Formula & Method & Shortest Mg-I distance (centre to ligand) [Å] & Longest Mg-I distance (centre to ligand) [Å] & Intrinsic atomic orbital charge on the central Mg [e] & Bader charge on the central Mg [e] & Distance between the two central atoms [Å] \\
\hline
gaseous [MgI2]2 & PBE0-D3(BJ) & 2.540 & 2.723 & 1.40 & 1.62 & 3.519 \\